Q: What does r²SCAN give for Ag2Se3Mo3O16 (#5)?
A: The ρ is 4.886 g/cc, the average distance from each atom to its closest neighbor is 1.783 Å, the lattice parameter along the a axis is 10.18 Å, the b is 11.59 Å, the c-axis lattice parameter is 7.313 Å and the conventional unit-cell parameter β is 128.3 deg.